Simulation summary

formula & space group & method & lowest plasmon energy for the electric field along the most conductive direction or averaged over directions [eV] \\
\hline
PbSbTe2 & R-3m & r2SCAN, for the best-conducting or the mean polarisation & 15.47 \\
Cu3ZnS8 & R-3 & r2SCAN, for the best-conducting or the mean polarisation & 1.66 \\